Computed values

| Formula | Case | Theory | Result |
|---|---|---|---|
| aqueous [SnF3(H2O)3]⁺ | octahedral, singlet | ωB97M-V/SMD//B3LYP-D4 with no outer waters | intrinsic atomic orbital charge on Sn 2.18 e; mean intrinsic atomic orbital charge per F ligand -0.64 e; mean intrinsic atomic orbital charge per water ligand 0.25 e; intrinsic atomic orbital charge on the most positive H 0.465 e |
| aqueous [Sn(C3H2O4)(OH)4]²⁻ ion | octahedral, singlet, ligand bound by 2 carboxyl O; ligand, in any protonation state: malonate | ωB97M-V/SMD//B3LYP-D4 with no outer waters | intrinsic atomic orbital charge on Sn 1.92 e; intrinsic atomic orbital charge on the malonate ligand -1.47 e; mean intrinsic atomic orbital charge per hydroxide ligand -0.61 e; intrinsic atomic orbital charge on the most positive H 0.381 e |